First-principles data

Calculations on the reaction BuSH → SBu* + H* (by S-H scission; BuSH = butanethiol) on amorphous HfO₂ with a surface F density of 6.7 nm⁻² (cell footprint 1.19 nm²) with r2SCAN+rVV10 (remark: one patch of a glass that a learned potential made; the slab has a lower form) yield a transition-state Bader charge of the reacting Hf atom of 2.68 e, a transition-state Bader charge of the reacting O atom of -1.34 e, a transition-state Bader charge of the reacting S atom of -0.56 e and a transition-state Bader charge of the reacting H atom of 0.46 e.